Simulation summary

Crystal, Space group, System, Method, Result
CoAuS2, P63/mmc, "substitutional lead on the cobalt site (PbCo), 1 of 8 replaced", r2SCAN+rVV10, ΔE_sub 3.05 eV
WTi2ZrN2, Amm2, "(010) face, film 3.5 angstroms in thickness", MS0, density of states within about 0.2 eV of the Fermi energy 0.894 states/eV per atom
Al6CoRh2Ru3, Immm, "(001) face, film 18.8 angstroms in thickness", N12, density of states within about 0.2 eV of the Fermi energy 0.404 states/eV per atom
NbTbBa2O6, I4/m, "(100) face, film 11.9 angstroms in thickness", HSE06 hybrid DFT, net magnetic moment μ 0.60 μB/atom
Pd2AsTe, P21/c, "(001) face, film 8.6 angstroms in thickness", HSE12s, calculated band gap 0.00 eV
PtOF2, Pca21, -, GAM, calculated band gap 0.64 eV
Sc2YN3, Cmcm, "(100) face, film 11.4 angstroms in thickness", HSE06 hybrid DFT, calculated band gap 1.91 eV
Mg2Cd2Se3Te, R3m, "(11-20) surface, 4.3 Å film", DFT (PBEsol), ionization potential 5.96 eV